Computed values

| formula | system | functional | remark | result |
|---|---|---|---|---|
| reaction Ni(CH3C(CH2)CH3)(tmeda)Cl* → Ni(tmeda)Cl* + CH3C(CH2)CH3* on Al/Ni-terminated NiAl(110) | tmeda: tetramethylethylenediamine | optB88-vdW//rev-vdW-DF2 | the same calculation in rev-vdW-DF2 missed its lab check; further bonds break past the saddle | forward barrier Ea,fwd, referenced to the adsorbed reactant 0.63 eV |
| reaction Ru(C2H5)Cp(CO)2* → Ru(C2H5)Cp(CO)* + CO* on Ru(0001) precovered with 5.0 C2H5 per nm² | 1.59 nm² cell | RPBE//rev-vdW-DF2 | the layer rearranges into a higher form than its reference, and a lower one may exist; the search may have missed a lower arrangement of the layer; the reactant is unbound in this method, so this means little | forward barrier Ea,fwd, referenced to the adsorbed reactant 0.54 eV |
| the reaction OH* → H* + O* on Si-terminated tetragonal MoSi2(112) precovered with 7.3 O per nm² | 1.24 nm² cell | r2SCAN+rVV10//rev-vdW-DF2 | the same calculation in rev-vdW-DF2 missed its lab check on clean surfaces' barriers; the surface itself rearranges; the layer rearranges into a lower form than its reference; the layer has a lower arrangement that the search missed; counts from the reactant's rearranged layer; may include a further rebuilding of the surface | forward barrier Ea,fwd, referenced to the adsorbed reactant 0.58 eV; Ea,rev (from separately adsorbed products) 1.77 eV |
| H₂O(a) → OH(a) + H(a) on the Al-terminated (100) face of RuAl | - | optB88-vdW//rev-vdW-DF2 | the same calculation in rev-vdW-DF2 missed its lab check | forward barrier Ea,fwd, referenced to the adsorbed reactant 0.38 eV; apparent activation energy relative to the gas-phase reactant -0.22 eV |
| reaction Zr(CH3)Cp2* → Zr(CH3)(Cp)* + (Cp)* on Si-terminated ZrSi2(021) (axes c < a < b) | - | r2SCAN+rVV10//rev-vdW-DF2 | the same calculation in rev-vdW-DF2 missed its lab check; DFT didn't follow the whole path; further bonds break past the saddle | forward barrier Ea,fwd, referenced to the adsorbed reactant 0.83 eV |
| the reaction CH3CH* → CH2CH* + H* on Si-terminated NiSi2(111) | - | r2SCAN+rVV10//rev-vdW-DF2 | the same calculation in rev-vdW-DF2 missed its lab check | forward barrier Ea,fwd, referenced to the adsorbed reactant 0.59 eV |
| reaction Ti(CH3CH(CH3)O)(NH3)* → Ti(CH3CH(CH3)OH)(NH2)* on N/Ti-terminated TiN(100) | - | optB88-vdW//rev-vdW-DF2 | the same calculation in rev-vdW-DF2 missed its lab check; a reactant or product has no intact minimum | forward barrier Ea,fwd, referenced to the adsorbed reactant 1.30 eV |
| the reaction NH* → H* + N* on Si/Ti-terminated Ti5Si3(0001) | - | rev-vdW-DF2 | this method missed its lab check; the program warned about an electronic state | forward barrier Ea,fwd, referenced to the adsorbed reactant 0.95 eV |
| formation of acac* and O* from CH₃C(O)₂CHC(CH₃)O* on the (111) surface of Ir | acac: acetylacetonate | rev-vdW-DF2 | this method missed its lab check | forward barrier Ea,fwd, referenced to the adsorbed reactant 0.76 eV |
| CH₂OH(a) → HCHO(a) + H(a) on the Si-terminated (111) face of CoSi₂ | - | RPBE//rev-vdW-DF2 | - | forward barrier Ea,fwd, referenced to the adsorbed reactant 0.96 eV |
| conversion of the ring species cyclo[CH(CH₃)CH₂CH₂CH₂CH₂CH₂]* to cyclo[C(CH₃)CH₂CH₂CH₂CH₂CH₂]* with release of H* onto Mo(110) | - | r2SCAN+rVV10//rev-vdW-DF2 | the same calculation in rev-vdW-DF2 missed its lab check | forward barrier Ea,fwd, referenced to the adsorbed reactant 0.94 eV; apparent activation energy relative to the gas-phase reactant 0.06 eV |
| CHNH₂(a) → CHNH(a) + H(a) on NiSi(111)-Ni/Si | - | RPBE//rev-vdW-DF2 | - | forward barrier Ea,fwd, referenced to the adsorbed reactant 1.06 eV |
| CH₂CHC_ad → CHCHC_ad + H_ad on TiSi₂(021) (C49 phase, Si termination, axes b > c > a) | - | r2SCAN+rVV10//rev-vdW-DF2 | the same calculation in rev-vdW-DF2 missed its lab check | forward barrier Ea,fwd, referenced to the adsorbed reactant 1.01 eV |
| F–H bond scission in adsorbed HF to give adatoms on oxygen-precovered Rh(111) (11.9 O atoms/nm²) | 1.01 nm² cell | rev-vdW-DF2 | this method missed its lab check on clean surfaces' barriers | forward barrier Ea,fwd, referenced to the adsorbed reactant 1.11 eV; Ea,rev (from separately adsorbed products) 0.39 eV; apparent activation energy relative to the gas-phase reactant 0.93 eV; ΔEa,app (covered − clean), with gas-phase reference states 0.55 eV |
| reaction Ta(NH3)Cp(CO)2* → TaCp(CO)2* + NH3* on N-terminated ε-TaN(10-11) | - | r2SCAN+rVV10//rev-vdW-DF2 | the same calculation in rev-vdW-DF2 missed its lab check; a bond is so stretched that an adsorbate may be little more than its pieces; a pose with a barely broken bond is lower; the barrier may be far too high, as the path may not begin at the reactant's lowest pose; only an estimate, as no saddle converged | forward barrier Ea,fwd, referenced to the adsorbed reactant 0.31 eV |
| the reaction AlH(N(CH3)3)* → Al(N(CH3)3)* + H* on Al-terminated γ-TiAl(110) | - | optB88-vdW//rev-vdW-DF2 | the same calculation in rev-vdW-DF2 missed its lab check | forward barrier Ea,fwd, referenced to the adsorbed reactant 0.24 eV |